## Hf at the coincidence interface between Cu(111) and bilayer graphene, 0.66 nm² per solute atom, 12:13 coincidence of surface unit cells, 16.1° in-plane rotation, strain in graphene of -1.5% and -1.5%
r²SCAN+rVV10 results
remark: the same calculation in r2SCAN missed its lab check; an idealized interface, with no sites tried inside the graphene
solute-induced change in the work of separation per solute atom in the Rice-Wang model, solute on the Cu side after fracture (negative = embrittling): 0.56 eV
change in work of separation per area for cleavage that leaves the solute on copper: 0.14 J/m2

## Al segregant at the coincidence interface between Cu(111) and β-Si₃N₄(0001), areal solute density 1/0.50 nm⁻², commensurate 9:1 surface cells, θ = 0°, ε(Si₃N₄) = -0.3%, -0.3%
r²SCAN results
remark: this method missed its lab check; an idealized interface, with no sites tried inside the Si3N4; the fracture surfaces are metastable; may not be fully relaxed; the conductor would break within itself first; holds only for this coverage, as the guest rebuilds the face; includes a transfer of charge that parted faces wouldn't have
Rice-Wang change in cleavage work per impurity atom (negative when embrittling), impurity left on the Si₃N₄ side of the cleaved interface: -1.24 eV
change in ideal work of separation per unit area on solute segregation, solute remaining on the Si₃N₄ surface: -0.40 J/m2

## Ti substituting for Al at the coincidence interface of Al3Sc(111) with Ru(0001), one solute atom per 0.87 nm², matched at 3:13 surface cells, rotated by 16.1°, Ru strained by 2.7% and 2.7%
RPBE results
remark: the same calculation in r2SCAN missed its lab check; an idealized interface, with no sites tried inside the Ru; the conductor would break within itself first
Rice-Wang change in cleavage work per impurity atom (negative when embrittling), impurity left on the Al₃Sc side of the cleaved interface: 0.53 eV

## sulfur at the coincidence-lattice interface of iridium (111) with the nitrogen-terminated (0001) face of WC-type TaN, areal solute density 1/1.02 nm⁻², commensurate 16:13 surface cells, θ = 13.9°, ε(TaN) = 2.7%, 2.7%
GGA-PBEsol results
remark: the same calculation in r2SCAN missed its lab check; an idealized interface, with no sites tried inside the TaN; the fracture surfaces are metastable
solute-induced change in the work of separation per solute atom in the Rice-Wang model, solute on the Ir side after fracture (negative = embrittling): -2.32 eV

## interstitial C at the coincidence interface of Si-terminated CoSi2(111) with β-Si3N4(0001), areal solute density 1/0.49 nm⁻², commensurate 4:1 surface cells, θ = 0°, ε(Si₃N₄) = -1.2%, -1.2%
GGA-PBEsol results
remark: the same calculation in r2SCAN missed its lab check; an idealized interface, with no sites tried inside the Si3N4; it's nearly two separate defects in one place; depends on the coverage, as the cell is narrow; the fracture surfaces are metastable; holds only for this coverage, as the guest rebuilds the face; includes a transfer of charge that parted faces wouldn't have
Rice-Wang change in cleavage work per impurity atom (negative when embrittling), impurity left on the Si₃N₄ side of the cleaved interface: -1.17 eV

## bcc Mo Σ13 (431)[1̄11] symmetric tilt grain boundary containing Zr, one segregated atom for every 1.01 nm² of boundary
RPBE results
remark: only its sign in r2SCAN was checked against measurements
Rice-Wang strengthening energy per solute atom (positive = strengthening, negative = embrittling), solute left at its as-cleaved site: -0.05 eV

## S solute at the Ru(0001)∥bcc-Ta(110) CSL interface, 0.76 nm² of interface per solute atom, supercell with 6:5 surface cells, rotation angle 19.5°, in-plane strains in Ta of 0.2% and -1.8%
GGA-PBEsol results
remark: the same calculation in r2SCAN missed its lab check; an idealized interface, with no sites tried inside the Ta; the conductor would break within itself first
solute-induced change in the work of separation per solute atom in the Rice-Wang model, solute on the Ta side after fracture (negative = embrittling): -3.54 eV

## Ru_Cu at the θ-CuAl₂(001)/TiN(001) CSL interface with Al termination of the θ-CuAl₂, areal solute density 1/0.72 nm⁻², commensurate 1:4 surface cells, θ = 0°, ε(TiN) = 0.3%, 0.3%
RPBE results
remark: the same calculation in r2SCAN missed its lab check; an idealized interface, with no sites tried inside the TiN
Rice-Wang change in cleavage work per impurity atom (negative when embrittling), impurity left on the CuAl₂ side of the cleaved interface: 0.56 eV